Calculated properties

Within r2SCAN+rVV10, KCuZnTe2 (space group Cm) is found to have a theoretical density of 5.28 g/cm³ and a cohesive energy of the solid of 2.97 eV atom⁻¹. In experiments on KCuZnTe2 (tetragonal, I4/mmm), the density is 5.172 g/cm³ (calculated from X-ray cell).